compound	space group	theory	interband contribution to ε_2 at 3 eV	interband contribution to ε_2 at 5 eV
SnAg2BaSb2	P-3m1	r2SCAN+rVV10	14	5.3